Crystal  Symmetry  Functional  Remark  Energy of mixing from Si2GeSn and Si2CSn in the Cm structure [meV/atom]
monoclinic CGe2Si6Sn3  Cm, monoclinic  DFT (PBEsol)  doubtful: the cell and its end members may not have kept one structure  126.8